Simulation summary

1. CsK2GaBr4 (Cmcm): r2SCAN+rVV10 VB1–VB2 splitting 0.00 eV
2. Cu3O2(AsO4) (Cmc21, orthorhombic): DFT (r2SCAN) Bader partial charge averaged over Cu sites 1.28 e, Bader partial charge averaged over As sites 2.78 e, Bader partial charge averaged over O sites -1.10 e
3. beta-CaGe2: DFT (r2SCAN) ΔH_f -0.6 eV per atom
4. Zn3Mn9O16 (P-4m2, tetragonal): r2SCAN+U magnetic moment 0.2 μB/atom
5. NaCr(SeO4)2 (C2/m, monoclinic): r2SCAN shifted to the HSE06 gap refractive index in the long-wavelength limit 1.76, high-frequency relative permittivity 3.11, real part of the complex refractive index at 589 nm 1.79, long-wavelength birefringence 0.031, birefringence at 589 nm 0.030, Abbe number 43
6. CaAl2SiO6 (C2/c): DFT (r2SCAN) effective electron mass at 16° to the ab-plane normal 0.50 m_e, electron mass transverse to that direction 0.48 m_e
7. Li2PbCdBr6 (R3, rhombohedral): r2SCAN+rVV10 average volume of lithium atoms by Bader partitioning 3.9 Å^3, average volume of lead atoms by Bader partitioning 25.3 Å^3, average volume of cadmium atoms by Bader partitioning 17.5 Å^3, average volume of bromine atoms by Bader partitioning 36.9 Å^3
8. C4S3Cl4 (P-1, triclinic): hybrid DFT (HSE06) theoretical electronic band gap 2.9 eV
9. Mg30FeCrO32 (Pmmm): hybrid DFT (HSE06) theoretical electronic band gap 2.8 eV
10. NaScSiS4 (P21/m, monoclinic): r2SCAN with spin–orbit coupling valence-band spin splitting 0.00 meV, linear spin-splitting coefficient for holes 0.00 eV Å, conduction-electron spin splitting 0.00 meV, spin-splitting coefficient α_CB 0.00 eV Å
11. C9H11MnN9O2 (C2/c): r2SCAN+rVV10 cell volume per atom 10 Å^3/atom
12. RbBiNb2O7 (Pmc21): DFT (r2SCAN) niobium 4d occupation number per atom 2.6, niobium 4d band centre (filled states only, valence band top at zero) -3.42 eV, oxygen 2p occupation number per atom 4.9, oxygen 2p band centre (filled states only, valence band top at zero) -2.16 eV